First-principles data

ThBi intermetallic (Pm-3m), (321) facet / r²SCAN / work function: 3.59 eV
iron platinum oxide FePtO$_{4}$ (Cmmm) / Boltzmann equation in r²SCAN+U (remark: without scattering by electrons or spins; metallic, and in good metals electrons carry most of the heat; the lattice part leaves out scattering by electrons, so may be too high) / ratio of the best direction's lattice thermal conductivity to the worst's at 300 K by the Boltzmann equation in r2SCAN+U: 3.79 / lattice thermal conductivity in its worst direction at 300 K by the Boltzmann equation in r2SCAN+U: 18.01 W/(m K) / mean lattice thermal conductivity in r2SCAN+U at 300 K: 39.42 W/(m K)